DFT results

C_i near the Al2O3/4H-SiC(0001) interface (interface 1, 4H-SiC(0001) (Si face) against a-Al2O3, site 3.1 Å into the Al2O3, nearest neighbours 1 Al + 2 O for charge +2 and 4 Al for charge -4) was studied in HSE (remark: one site in one model; its depth differs with its charge; this method missed its lab check), where its A_iso(C-13) at the site of maximum spin density, q = +1 equals 122.8 MHz.
a B-substituted Si dangling bond back-bonded to two C and one N near the interface between nitrided SiO2 and 4H-SiC(11-20) (0.7 Å deep in the 4H-SiC, measured from interface 2) was studied in HSE (remark: one site in one model; this method missed its lab check), where its A_iso(C-13) at the site of maximum spin density, q = +1 equals 84.4 MHz.